Computed values

| formula | symmetry | method | interband ε2 (0.5 eV) | interband ε2 (0.75 eV) | interband ε2 (1 eV) | interband ε2 (1.25 eV) | interband ε2 (1.5 eV) | interband ε2 (2 eV) |
|---|---|---|---|---|---|---|---|---|
| Ag3AsSe4 | P-43m, cubic | r²SCAN+rVV10 | 11 | 17 | 8.2 | 3.7 | 2.8 | 4.1 |